DFT results

compound; system; functional; remark; κL (300 K, boundary MFP 20 nm) [W/(m·K)]; κL (300 K, boundary MFP 100 nm) [W/(m·K)]; κL (300 K, boundary MFP 1000 nm) [W/(m·K)]
bixbyite In2O3; point defect B_{In}, In site with C2 point symmetry, q = +3, N_unpaired = 1, off-site B, no scattering by free carriers, 1×10²⁰ defects per cm³; HSE06 (partly with r2SCAN force constants) + T-matrix and Boltzmann transport; "the same calculation in r2SCAN missed its lab check on dopants that give free carriers; the defect's scattering is probably a little low; leaves out scattering by the defect's spin or reorientation"; 3.05; 4.58; 7.33